DFT results

Within r2SCAN meta-GGA, the (1 1 0) TiTe₄ surface in P4/mcc, tetragonal is found to have a surface energy σ of 0.13 J/m^2.
the (0 0 1) FeCo₃Ga₂ surface in P4/mmm, tetragonal was studied in r2SCAN meta-GGA, where its surface energy σ equals 2.24 J/m^2.
the (3 0 1) CaPd₄Sn₂ surface in P4₂/mnm, tetragonal was studied in r2SCAN meta-GGA, where its surface energy σ equals 1.06 J/m^2.
the (101̄0) YRu₃Si₂ surface in P6/mmm, hexagonal was studied in r2SCAN meta-GGA, where its surface energy σ equals 2.14 J/m^2.
Within r2SCAN meta-GGA, the (21̄1̄2) PbSb2O6-type calcium metaantimonate surface is found to have a surface energy σ of 1.16 J/m^2.
Within r2SCAN meta-GGA, the (3 1 1) Fe₆Ga₂B surface in Fm3̄m, cubic is found to have a surface energy σ of 1.80 J/m^2.
the (0 0 1) gadolinium orthoferrite surface in Pnma, orthorhombic was studied in r2SCAN meta-GGA, where its surface energy σ equals 1.37 J/m^2.
the (213̄0) MgZn₇O₈ surface in P3m1, trigonal was studied in r2SCAN meta-GGA, where its surface energy σ equals 1.22 J/m^2.
the (123̄2) Y₂AuZn₁₆ surface in R3m, rhombohedral was studied in r2SCAN meta-GGA, where its surface energy σ equals 1.26 J/m^2.
Within r2SCAN meta-GGA, the (1 1 2) La₂Pd₄GaGe₃ surface in P4̄m2, tetragonal is found to have a surface energy σ of 1.07 J/m^2.
Within r2SCAN meta-GGA, the (1 0 3) Zr₃SiO₈ surface in I4̄2m, tetragonal is found to have a surface energy σ of 1.52 J/m^2.
Within r2SCAN meta-GGA, the (0 0 1) fresnoite-type K₂V₃O₈ surface (remark: may be polar) is found to have a surface energy σ of 0.41 J/m^2.